Cd6S5Se [P-4m2], Hg substituting for Cd (site 1 of 3), 1 in 12
functional: DFT-LDA
remark: doubtful: it includes the strain energy of another functional's geometry
energy of substitution: 0.65 eV

NdAuSb2 [P4/nmm, No. 129]
functional: BEEF-vdW
net magnetic moment μ: 0.82 Bohr magnetons per atom

SnIn2GeP4 [Fmm2], neutral P vacancy (site 1 of 2), 32-atom cell
functional: HSE06 hybrid DFT
density of states within about 0.4 eV of the Fermi energy: 0.113 states/eV per atom

Sr2CoO2Br2 [I4/mmm, No. 139], chlorine on the oxygen site, on 1 of 10 sublattice sites
functional: r2SCAN+D3(BJ)
density of states within about 0.4 eV of the Fermi energy: 0.131 states/eV per atom
spin polarization near the Fermi level: -60.97 %
cell spin magnetic moment: 13.16 μB
largest atomic spin magnetic moment: 2.394 μB

Fe7Ga3 [C2/m], (110) surface, 10.5 Å film
functional: DFT (PBEsol)
E_surf: 2.48 J/m^2

Ru4Al3B2 [P4/mmm, No. 123]
functional: MS-PBEl
density of states within about 0.4 eV of the Fermi energy: 0.257 states/eV per atom

La8SiGe5 [I-4, No. 82], neutral native lanthanum interstitial, 28-atom cell, chemical potentials of the pure elements
functional: HSE06 hybrid DFT
remark: doubtful: it includes the strain energy of another functional's geometry
energy of formation: 2.29 eV

Mg6TiO8 [Fm-3m, No. 225]
functional: HSE06 hybrid DFT
calculated largest gap near E_F: 5.546 eV
calculated highest occupied to lowest unoccupied eigenvalue gap: 5.546 eV

ScV2AlO6 [R3, No. 146], neutral hydrogen interstitial, 40-site supercell
functional: N12
density of states within about 0.4 eV of the Fermi energy: 0.455 states/eV per atom
spin polarization near the Fermi level: 98.80 %
cell spin magnetic moment: 17 μB
largest atomic spin magnetic moment: 1.985 μB

V15Mn [Cmmm, No. 65]
functional: r2SCAN meta-GGA
length of lattice vector a: 5.926 Å
lattice parameter b: 8.385 Å
lattice parameter c: 8.389 Å

AgCu6 [Immm, No. 71], (010)-oriented surface, 8.7 Å thick film
functional: HSE06 hybrid DFT
electron work function: 4.27 eV

LiCN4H2O, boron on the carbon site in a sheet, on 1 of 4 sublattice sites
functional: HISS
remark: doubtful
valence band maximum below the vacuum level: 5.85 eV

W3Mo [P4/mmm, No. 123], neutral hydrogen interstitial, 32-site supercell
functional: r2SCAN meta-GGA
density of states within about 0.4 eV of the Fermi energy: 0.475 states/eV per atom

YNb2Pd9 [P4/mmm, No. 123]
functional: r2SCAN meta-GGA
length of lattice vector a: 3.984 Å
lattice parameter c: 12.02 Å

cesium hexafluoroiodate(V) (CsIF6) [R-3, No. 148], (11-20)-oriented surface, 16.2 Å thick film
functional: AM05
remark: doubtful: it includes the strain energy of another functional's geometry
E_surf: 0.30 J/m^2

TiMo2NbSe8 [Pmm2, No. 25], chlorine on the selenium site (next to 1 Mo and 2 Ti), on 1 of 16 sublattice sites
functional: r2SCAN+rVV10
length of lattice vector a: 3.369 Å
lattice parameter b: 12.86 Å
lattice parameter c: 5.888 Å
average distance from the dopant site to its 3 nearest neighbors: 2.501 Å
volume change per atom: -0.413 %